Computed values

At the r²SCAN+rVV10 level, an antiparallel bilayer of CdI2-type ZnCl2 on HfS2 with its upper layer shifted 7/12 of the cell's long diagonal from AbC CbA stacking (bottom-up stacking notation with anions in capitals, lattice-matched by strain, the AbC AcB registry lies at 1/3) (remark: not checked against measurements) shows a stacking energy ΔE_stack relative to the AbC AcB registry of 12.34 meV per unit cell, a vertical separation between the closest atomic planes of neighboring layers of 3.177 Å and a potential step (top vacuum minus bottom vacuum) of 61.4 mV.

At the HSE06-D3(BJ) on r²SCAN+rVV10 geometries level, an antiparallel two-layer stack with ZrSe2 below, CdCl2 above and atomic planes ordered AbC BaC from the bottom up (sites labeled bottom to top, uppercase for anions and lowercase for cations, strained to the same lattice parameter) (remark: not checked against measurements; sensitive to the layer spacing, which this method didn't relax) shows a stacking energy ΔE_stack relative to the AbC AcB registry of 10.80 meV per unit cell.

According to rev-vdW-DF2, an antiparallel bilayer of CdI2-type ZnBr2 on PtSe2 in AbC CbA stacking (sites lettered from the bottom, anions in capitals, strained to a common lattice) (remark: not checked against measurements; sensitive to the choice of valence shells) has a stacking energy ΔE_stack relative to the AbC AcB registry of 59.43 meV per unit cell and a vertical separation between the closest atomic planes of neighboring layers of 3.783 Å.

According to HSE06-D3(BJ) on r²SCAN+rVV10 geometries, an antiparallel bilayer of CdI2-type PbBr2 midway between AbC AcB and AbC BaC stacking (stacking written from the bottom layer up, anion sites capitalized) (remark: not checked against measurements; sensitive to the layer spacing, which this method didn't relax) has a stacking energy ΔE_stack relative to the AbC AcB registry of 26.40 meV per unit cell.

At the rev-vdW-DF2 level, a bilayer of PtSSe (S-Pt-Se from the bottom) on HfS2 midway between AbC AcB and AbC BaC stacking (sites lettered from the bottom, anions in capitals, strained to a common lattice) (remark: not checked against measurements; sensitive to the choice of valence shells) shows a stacking energy ΔE_stack relative to the AbC AcB registry of 19.52 meV per unit cell and a vertical separation between the closest atomic planes of neighboring layers of 3.040 Å.

According to r²SCAN+rVV10, the ZrSSe/ZrSe2 heterobilayer (ZrSSe on top, Se-Zr-S from the bottom) with the top layer slid 5/12 of the long cell diagonal from AbC CbA stacking (bottom-up stacking notation with anions in capitals, lattice-matched by strain, the AbC AcB registry lies at 1/3) (remark: not checked against measurements) has a stacking energy ΔE_stack relative to the AbC AcB registry of 7.71 meV per unit cell, a vertical separation between the closest atomic planes of neighboring layers of 3.211 Å and a potential step (top vacuum minus bottom vacuum) of 127.9 mV.

At the LDA level, an antiparallel MgCl2/ZrS2 heterobilayer (MgCl2 on top) at the midpoint between the AbC AcB and AbC BaC stackings (sites labeled bottom to top, uppercase for anions and lowercase for cations, strained to the same lattice parameter) (remark: not checked against measurements) shows a stacking energy ΔE_stack relative to the AbC AcB registry of 16.12 meV per unit cell, a vertical separation between the closest atomic planes of neighboring layers of 3.051 Å and a potential step (top vacuum minus bottom vacuum) of 117.1 mV.

At the optB86b-vdW level, a SnS2-supported HfSSe layer (S-Hf-Se bottom to top) in the registry halfway between AbC AcB and AbC BaC (sites labeled bottom to top, uppercase for anions and lowercase for cations, strained to the same lattice parameter) (remark: not checked against measurements; sensitive to the choice of valence shells) shows a stacking energy ΔE_stack relative to the AbC AcB registry of 8.08 meV per unit cell and a vertical separation between the closest atomic planes of neighboring layers of 3.102 Å.

At the r²SCAN+rVV10 level, the HfSSe/ZrS2 heterobilayer (HfSSe on top, S-Hf-Se from the bottom) with the top layer slid 5/6 of the long cell diagonal from AbC CbA stacking (bottom-up stacking notation with anions in capitals, lattice-matched by strain, the AbC AcB registry lies at 1/3) (remark: not checked against measurements) shows a stacking energy ΔE_stack relative to the AbC AcB registry of 38.23 meV per unit cell, a vertical separation between the closest atomic planes of neighboring layers of 3.359 Å and a potential step (top vacuum minus bottom vacuum) of -27.7 mV.

According to LDA, the AbC CbA-stacked ZrSSe/SnSe2 heterobilayer with ZrSSe on top, ordered Se-Zr-S from the bottom (sites labeled bottom to top, uppercase for anions and lowercase for cations, strained to the same lattice parameter) (remark: not checked against measurements) has a stacking energy ΔE_stack relative to the AbC AcB registry of 59.49 meV per unit cell, a vertical separation between the closest atomic planes of neighboring layers of 3.501 Å and a potential step (top vacuum minus bottom vacuum) of -38.3 mV.

At the r²SCAN+rVV10 level, a PtSe2-supported ZrSSe layer (Se-Zr-S bottom to top) in the registry halfway between AbC AcB and AbC BaC (sites labeled bottom to top, uppercase for anions and lowercase for cations, strained to the same lattice parameter) (remark: not checked against measurements) shows a stacking energy ΔE_stack relative to the AbC AcB registry of 7.82 meV per unit cell, a vertical separation between the closest atomic planes of neighboring layers of 3.217 Å and a potential step (top vacuum minus bottom vacuum) of 49.1 mV.

At the optB86b-vdW level, the AbC CbA-stacked ZrSSe/HfSe2 heterobilayer with ZrSSe on top, ordered Se-Zr-S from the bottom (sites labeled bottom to top, uppercase for anions and lowercase for cations, strained to the same lattice parameter) (remark: not checked against measurements; sensitive to the choice of valence shells) shows a stacking energy ΔE_stack relative to the AbC AcB registry of 69.76 meV per unit cell and a vertical separation between the closest atomic planes of neighboring layers of 3.613 Å.

According to r²SCAN+rVV10, a HfSe2-supported SnSSe layer (S-Sn-Se bottom to top) in the registry halfway between AbC AcB and AbC BaC (sites labeled bottom to top, uppercase for anions and lowercase for cations, strained to the same lattice parameter) (remark: not checked against measurements) has a stacking energy ΔE_stack relative to the AbC AcB registry of 19.02 meV per unit cell, a vertical separation between the closest atomic planes of neighboring layers of 3.216 Å and a potential step (top vacuum minus bottom vacuum) of 274.9 mV.